Computed values

transition-state theory on HSE06-D3(BJ)//r2SCAN+rVV10 gives the reaction N-InMe2* + N2H4 → N-InMe(NHNH2)* + CH4 (co-reactant's ligand exchange; following N-H* + InMe3 → N-InMe2* + CH4; the grafted In is bonded to one N and two NH2 of the surface) on β-Si3N4(0001) with 6.0 NH2 and 6.0 NH per nm² (1.50 nm² cell) (remark: r2SCAN+rVV10 missed its lab check on barriers; other bonds change too) a log10 of the rate constant of crossing the barrier in s⁻¹ (from the adsorbed state, 100 °C) of -6.9, a log10 of the rate constant of crossing the barrier in s⁻¹ (from the adsorbed state, 200 °C) of -3.0, a log10 of the rate constant of crossing the barrier in s⁻¹ (from the adsorbed state, 300 °C) of -0.4 and a log10 of the rate constant of crossing the barrier in s⁻¹ (from the adsorbed state, 400 °C) of 1.4.
transition-state theory on HSE06-D3(BJ)//r2SCAN+rVV10 gives the reaction O-H* + SiH3Cl → O-SiH3* + HCl (first ligand exchange) on α-cristobalite SiO2(101) with 4.9 single silanols per nm² (1.63 nm² cell) (remark: r2SCAN+rVV10 missed its lab check on barriers) a log10 of the rate constant of crossing the barrier in s⁻¹ (from the adsorbed state, 300 °C) of 4.3 and a log10 of the rate constant of crossing the barrier in s⁻¹ (from the adsorbed state, 400 °C) of 5.4.